Calculated properties

With SevenNet-l3i5 (machine-learned potential), we obtain for orthorhombic RuCu4Ni (Amm2) a Voigt–Reuss–Hill shear modulus of 45.54 GPa, a Hill Young's modulus E_H of 126.0 GPa, a Poisson's ratio (Hill) of 0.383, a polycrystalline longitudinal sound velocity of 5.067 km/s, a transverse wave speed c_T in a polycrystalline solid of 2.204 km/s and a Debye temperature from elastic wave velocities of 321.8 K.

Calculations on tetragonal Hf2ReRh (P4/mmm) with PET-OMat-S (machine-learned potential) yield a Voigt–Reuss–Hill shear modulus of 84.10 GPa, a Hill Young's modulus E_H of 219.8 GPa, an elastic tensor component C11 of 309.4 GPa, an elastic tensor component C12 of 147.6 GPa, an elastic tensor component C13 of 116.4 GPa and an elastic tensor component C33 of 324.5 GPa.

With PET-OMat-S (machine-learned potential), we obtain for tetragonal YRh4Si6 (I-42m) a Voigt–Reuss–Hill shear modulus of 36.31 GPa, a Hill Young's modulus E_H of 100.9 GPa, an elastic tensor component C11 of 243.7 GPa, an elastic tensor component C12 of 99.69 GPa, an elastic tensor component C13 of 102.2 GPa and an elastic tensor component C33 of 273.3 GPa.

With PET-OMat-S (machine-learned potential), we obtain for tetragonal Y2HgAl (P4/mmm) (cell parameters taken from Y2ZnAl) a Voigt–Reuss–Hill shear modulus of 36.19 GPa, a Hill Young's modulus E_H of 94.52 GPa, an elastic tensor component C11 of 101.5 GPa, an elastic tensor component C12 of 67.77 GPa, an elastic tensor component C13 of 71.76 GPa and an elastic tensor component C33 of 105.2 GPa.